Calculated properties

DFT (PBE) run on RbNiFeAs2 (I-4m2) finished: density of states within about 0.2 eV of the Fermi level = 0.511 states/eV per atom
DFT (PBE) run on Sr-122 (SrFe2As2) (#139), (101) surface plane, 7.5 Å film finished: density of states within about 0.2 eV of the Fermi level = 0.792 states/eV per atom, spin polarisation near the Fermi level = -13.32 %, largest spin moment on one atom = 2.044 μB